Simulation summary

With PBE, we obtain for W2N (P-31m) (+2% biaxial strain in the (0001) plane, other dimensions held) an E(ε) − E(0) of 19.95 meV atom⁻¹ and a direction-averaged in-plane stress σip (positive for tension) of 12.50 GPa.
With MACE-MPA-0 (machine-learned potential), we obtain for CaMnSi (P4/nmm) (+1.5% uniaxial strain along [001]) (remark: doubtful: it relaxed to a cell whose proportions differ from the given one's by over 8%) an E(ε) − E(0) of 0.254 meV atom⁻¹ and a uniaxial normal stress (compression negative) of 0.287 GPa.
Calculations on w-AlN (+2.4% biaxial strain in the (0001) plane) with rev-vdW-DF2 yield an E(ε) − E(0) of 16.10 meV atom⁻¹ and a direction-averaged in-plane stress σip (positive for tension) of 9.746 GPa.
With PBEsol, we obtain for 8H-SiC (+3% biaxial strain in the (0001) plane) an E(ε) − E(0) of 32.31 meV atom⁻¹ and a direction-averaged in-plane stress σip (positive for tension) of 15.73 GPa.
Calculations on MoCoSi (F-43m) (-1% biaxial strain in the (001) plane) with PET-OMat-S (machine-learned potential) yield an E(ε) − E(0) of 2.453 meV atom⁻¹ and a direction-averaged in-plane stress σip (positive for tension) of -2.774 GPa.
With PET-OMAD-S (machine-learned potential), we obtain for ordered GaP0.5As0.5 (Cm) (+3% biaxial strain in the (001) plane) an E(ε) − E(0) of 14.81 meV atom⁻¹ and a direction-averaged in-plane stress σip (positive for tension) of 3.592 GPa.
With MACE-MPA-0 (machine-learned potential), we obtain for ε-FeSi (+1% biaxial strain in the (111) plane, other dimensions held) an E(ε) − E(0) of 2.894 meV atom⁻¹ and a direction-averaged in-plane stress σip (positive for tension) of 4.213 GPa.
With GFN1-xTB (tight binding), we obtain for B4N3As (Pmm2) (+1% biaxial strain in the (100) plane) an E(ε) − E(0) of 3.360 meV atom⁻¹ and a direction-averaged in-plane stress σip (positive for tension) of 6.917 GPa.
With r²SCAN, we obtain for CdSnSiGeO7 (P1) (+2.4% uniaxial strain along [010]) an E(ε) − E(0) of 2.937 meV atom⁻¹ and a uniaxial normal stress (compression negative) of 3.336 GPa.
With MS2, we obtain for CsCl (Pm-3m) (-1.5% biaxial strain in the (110) plane) an E(ε) − E(0) of 2.643 meV atom⁻¹ and a direction-averaged in-plane stress σip (positive for tension) of -0.575 GPa.
Calculations on Ga5AlP6 (Pm) (+3% biaxial strain in the (001) plane) with PET-OMat-S (machine-learned potential) yield an E(ε) − E(0) of 19.61 meV atom⁻¹ and a direction-averaged in-plane stress σip (positive for tension) of 4.769 GPa.
With r²SCAN, we obtain for W2MoO9 (P-3m1) (+3% uniaxial strain along [0001]) an E(ε) − E(0) of 7.452 meV atom⁻¹ and a uniaxial normal stress (compression negative) of 6.058 GPa.
With CHGNet 0.3.0 (machine-learned potential), we obtain for vacancy-ordered double perovskite Cs2PtCl6 (-1.5% biaxial strain in the (001) plane) an E(ε) − E(0) of 0.680 meV atom⁻¹ and a direction-averaged in-plane stress σip (positive for tension) of -0.246 GPa.
With r²SCAN, we obtain for Ti3Al (P63/mmc) (-2.25% biaxial strain in the (0001) plane, other dimensions held) an E(ε) − E(0) of 17.55 meV atom⁻¹ and a direction-averaged in-plane stress σip (positive for tension) of -7.178 GPa.
With LDA, we obtain for Mo2S2SeTe (P3m1) (+1% biaxial strain in the (0001) plane, other dimensions held) an E(ε) − E(0) of 2.945 meV atom⁻¹ and a direction-averaged in-plane stress σip (positive for tension) of 2.406 GPa.
With PET-OMAD-S (machine-learned potential), we obtain for GeSi5 (P3m1) (+2% uniaxial strain along [0001]) an E(ε) − E(0) of 3.826 meV atom⁻¹ and a uniaxial normal stress (compression negative) of 2.957 GPa.
Calculations on In2GaAlO6 (R3) (+2.25% uniaxial strain along [0001]) with MACE-MPA-0 (machine-learned potential) yield an E(ε) − E(0) of 4.274 meV atom⁻¹ and a uniaxial normal stress (compression negative) of 5.473 GPa.
With PET-MAD-S 1.6+D3(BJ) (machine-learned potential), we obtain for Ga4TeSe3 (P3m1) (-2% biaxial strain in the (0001) plane) an E(ε) − E(0) of 7.405 meV atom⁻¹ and a direction-averaged in-plane stress σip (positive for tension) of -2.380 GPa.
Calculations on ordered PtGe0.25Si0.75 (Pm) (-1.2% uniaxial strain along [100]) with PET-OMat-S (machine-learned potential) yield an E(ε) − E(0) of 0.737 meV atom⁻¹ and a uniaxial normal stress (compression negative) of -1.264 GPa.
Calculations on Hf5ZrN6 (P-62m) (+2.25% uniaxial strain along [0001]) with CHGNet 0.3.0 (machine-learned potential) yield an E(ε) − E(0) of 4.313 meV atom⁻¹ and a uniaxial normal stress (compression negative) of 5.291 GPa.
Calculations on Sn3Ge2SiN8 (Pm) (+2% biaxial strain in the (001) plane) with PBEsol yield an E(ε) − E(0) of 7.833 meV atom⁻¹ and a direction-averaged in-plane stress σip (positive for tension) of 4.524 GPa.
With PBEsol, we obtain for Au (Fm-3m) (-2.25% biaxial strain in the (001) plane) (remark: doubtful) an E(ε) − E(0) of 4.050 meV atom⁻¹.
Calculations on a 2D slab of HfSeTe (+2% biaxial strain in its plane) with PET-OMat-S (machine-learned potential) yield an E(ε) − E(0) of 7.044 meV atom⁻¹ and a mean normal membrane stress (tension positive) of 1.278 N/m.
With SevenNet-0 (machine-learned potential), we obtain for YSc4InN6 (C2/m) (+0.8% biaxial strain in the (001) plane) an E(ε) − E(0) of 1.760 meV atom⁻¹ and a direction-averaged in-plane stress σip (positive for tension) of 2.851 GPa.
Calculations on tetragonal Mo5Si3 (I4/mcm) (+1% biaxial strain in the (001) plane, other dimensions held) with MACE-MPA-0 (machine-learned potential) yield an E(ε) − E(0) of 6.013 meV atom⁻¹ and a direction-averaged in-plane stress σip (positive for tension) of 6.524 GPa.
Calculations on BiSb3Se2Te4 (Cm) (+0.75% uniaxial strain along [010]) with rev-vdW-DF2 yield an E(ε) − E(0) of 0.323 meV atom⁻¹ and a uniaxial normal stress (compression negative) of 0.383 GPa.
Calculations on BiSbTe2 (P3m1) (-2.4% biaxial strain in the (0001) plane) with PBE+D3 yield an E(ε) − E(0) of 8.946 meV atom⁻¹ and a direction-averaged in-plane stress σip (positive for tension) of -1.796 GPa.
Calculations on orthorhombic-I HfO2 (+1.6% biaxial strain in the (001) plane, other dimensions held) with CHGNet 0.3.0 (machine-learned potential) yield an E(ε) − E(0) of 8.603 meV atom⁻¹ and a direction-averaged in-plane stress σip (positive for tension) of 7.080 GPa.
Calculations on CuPt-ordered In0.5Ga0.5As (+2.4% biaxial strain in the (0001) plane) with PET-OMat-S (machine-learned potential) yield an E(ε) − E(0) of 10.65 meV atom⁻¹ and a direction-averaged in-plane stress σip (positive for tension) of 2.566 GPa.
Calculations on InS (P-6m2) (+1.5% biaxial strain in the (0001) plane) with PBE+D3(BJ) yield an E(ε) − E(0) of 2.735 meV atom⁻¹ and a direction-averaged in-plane stress σip (positive for tension) of 1.301 GPa.
With PET-OMAD-S (machine-learned potential), we obtain for zinc blende ZnS (-2% biaxial strain in the (001) plane) an E(ε) − E(0) of 4.520 meV atom⁻¹ and a direction-averaged in-plane stress σip (positive for tension) of -1.925 GPa.
With PBEsol, we obtain for 2H-CuInO2 (P63/mmc) (-2% biaxial strain in the (0001) plane) an E(ε) − E(0) of 7.370 meV atom⁻¹ and a direction-averaged in-plane stress σip (positive for tension) of -4.002 GPa.